First-principles data

compound  system  method  remark  result
gaseous C5F10O  name: perfluoro(3-methyl-2-butanone)  binary-encounter-Bethe (BEB) theory on G0W0 levels//ωB97X-D3(BJ)  this method missed its lab check  peak total electron-impact ionisation cross-section 19.6 Å²
gaseous VO(OMe)  name: methoxooxovanadium  binary-encounter-Bethe (BEB) theory on G0W0 levels//ωB97X-D3(BJ)  not checked against measurements  peak total electron-impact ionisation cross-section 10.9 Å²; electron impact energy at maximum σ$_{ion}$ 86 eV
gaseous BOI  name: iodooxoboron  binary-encounter-Bethe (BEB) theory on Hartree-Fock orbitals with an ωB97M-V threshold  this method missed its lab check  peak total electron-impact ionisation cross-section 7.33 Å²
gaseous Te(NH2)(NEtMe)  name: amido(ethylmethylamido)tellurium  binary-encounter-Bethe (BEB) theory on Hartree-Fock orbitals with an ωB97M-V threshold  this method missed its lab check  peak total electron-impact ionisation cross-section 17.6 Å²
gaseous CHF2CHF2  name: 1,1,2,2-tetrafluoroethane  binary-encounter-Bethe (BEB) theory on G0W0 levels//ωB97X-D3(BJ)  this method missed its lab check  peak total electron-impact ionisation cross-section 8.46 Å²
gaseous NbO(NH2)3  name: triamidooxoniobium  binary-encounter-Bethe (BEB) theory on G0W0 levels//ωB97X-D3(BJ)  not checked against measurements; a structure keeps a stray imaginary mode  peak total electron-impact ionisation cross-section 15.3 Å²; electron impact energy at maximum σ$_{ion}$ 79 eV
gaseous TaCl4(OEt)  name: tetrachloro(ethoxo)tantalum  binary-encounter-Bethe (BEB) theory on G0W0 levels//ωB97X-D3(BJ)  not checked against measurements  peak total electron-impact ionisation cross-section 25.3 Å²; electron impact energy at maximum σ$_{ion}$ 72 eV
gaseous ZrCl2(OH)  name: dichloro(hydroxo)zirconium  binary-encounter-Bethe (BEB) theory on G0W0 levels//ωB97X-D3(BJ)  not checked against measurements  peak total electron-impact ionisation cross-section 13.7 Å²; electron impact energy at maximum σ$_{ion}$ 71 eV
gaseous LaCp2(SiH3)  name: bis(cyclopentadienyl)(silyl)lanthanum  binary-encounter-Bethe (BEB) theory on G0W0 levels//ωB97X-D3(BJ)  not checked against measurements  peak total electron-impact ionisation cross-section 36.1 Å²; electron impact energy at maximum σ$_{ion}$ 65 eV
gaseous In(OEt)  name: ethoxoindium  binary-encounter-Bethe (BEB) theory on Hartree-Fock orbitals with an ωB97M-V threshold  this method missed its lab check  peak total electron-impact ionisation cross-section 11.2 Å²
gaseous PCl2(NCO)  name: dichloro(isocyanato)phosphine  binary-encounter-Bethe (BEB) theory on Hartree-Fock orbitals with an ωB97M-V threshold  this method missed its lab check  peak total electron-impact ionisation cross-section 12.5 Å²
gaseous Ir(NO)  name: nitrosyliridium  binary-encounter-Bethe (BEB) theory on G0W0 levels//ωB97X-D3(BJ)  not checked against measurements  peak total electron-impact ionisation cross-section 11.3 Å²; electron impact energy at maximum σ$_{ion}$ 72 eV
gaseous Hf(SiMe3)(OMe)3  name: trimethoxo(trimethylsilyl)hafnium  binary-encounter-Bethe (BEB) theory on G0W0 levels//ωB97X-D3(BJ)  not checked against measurements  peak total electron-impact ionisation cross-section 33.7 Å²; electron impact energy at maximum σ$_{ion}$ 72 eV
gaseous SiCl(NMe2)  name: chloro(dimethylamido)silicon  binary-encounter-Bethe (BEB) theory on G0W0 levels//ωB97X-D3(BJ)  this method missed its lab check  peak total electron-impact ionisation cross-section 15.3 Å²
gaseous WCl3(OH)  name: trichloro(hydroxo)tungsten  binary-encounter-Bethe (BEB) theory on G0W0 levels//ωB97X-D3(BJ)  not checked against measurements  peak total electron-impact ionisation cross-section 17.4 Å²; electron impact energy at maximum σ$_{ion}$ 72 eV
gaseous CoOI2  name: diiodooxocobalt  binary-encounter-Bethe (BEB) theory on G0W0 levels//ωB97X-D3(BJ)  not checked against measurements; a ground state's spin is unsure  peak total electron-impact ionisation cross-section 14.6 Å²; electron impact energy at maximum σ$_{ion}$ 71 eV